DFT results

A neutral O-site vacancy (V$_{O}$) (site 10 of 14) in α-Y$_2$Si$_2$O$_7$ (P$\bar{1}$) (44-atom simulation cell) was studied in hybrid DFT (HSE06), where its calculated widest gap near the Fermi level equals 4.762 eV and its calculated gap between filled and empty levels equals 4.762 eV.
A neutral P-on-In antisite defect (P$_{In}$) (next to 2 P and 2 Sb) in In$_5$AlP$_4$Sb$_2$ (Pmm2) (24-atom simulation cell) was studied in hybrid DFT (HSE06), where its calculated widest gap near the Fermi level equals 0.476 eV, its calculated gap between filled and empty levels equals 0.476 eV, its net spin moment of the cell equals 0.000 μB and its largest spin moment on one atom equals 0.000 μB.